Simulation summary

gas-phase reaction Ir(C2H4)2Cp → Ir(C2H4)2 + Cp; optB88-vdW//PBE0-D3(BJ) (remark: not checked against measurements); enthalpy change for the reaction at 298 K: 324.9 kJ mol⁻¹